Calculated properties

[rev-vdW-DF2] clean AlN(10-10) surface, ordered monolayer of the thiol C4H10S (R-SH → RS* + H*, R = butyl, H* on a surface anion), molecular coverage 4.32 nm⁻², 2 per periodic cell (remark: this kind of calculation missed its lab check): monolayer thickness (from the uncoated surface's top atom to the molecules', not counting H) = 6.4 Å
[rev-vdW-DF2] cyclo[CH2CHCHCH2CHCHCHCH] adsorbed on Al/Cu-terminated θ-CuAl2(101) (remark: the surface itself rearranges): shortest bond from adsorbate C to surface Al = 2.09 Å, shortest bond from adsorbate C to surface Cu = 2.27 Å, longest C-C bond length within the adsorbate = 1.53 Å
[rev-vdW-DF2] N adatom overlayer on Al/Ru-terminated RuAl(110), 1.01 nm² of surface per periodic cell (remark: not checked against measurements): mean formation energy per adsorbate (1.0 per nm², against N2(g)) = -0.91 eV, mean formation energy per adsorbate (3.9 per nm², against N2(g)) = -0.82 eV, mean formation energy per adsorbate (5.9 per nm², against N2(g)) = -0.60 eV, mean formation energy per adsorbate (7.9 per nm², against N2(g)) = -0.44 eV
[HSE06 ΔSCF on r2SCAN+rVV10 geometries] Ge(100)-(2×1) with the dangling bond of every dimer atom saturated by one H, surface Ge atom (bonded to H and 2 Ge, and to In of the adsorbate; 0.2 Å above the adsorbate-free surface's top heavy atom) beside reacted InMe3 (split into C2H6In (on Ge) and CH3 (on Ge)), adsorption density 0.78 nm⁻² (remark: its lab check passed, but had no case like this; a 3p hole stands in for the 3d one; other products may be lower): core-level Ge 3d5/2 binding energy (from the vacuum level of the adsorbate-free surface, calibrated to one measured line) = 33.64 eV, core-level Ge 3d5/2 binding-energy shift (relative to the substrate's own line) = -0.06 eV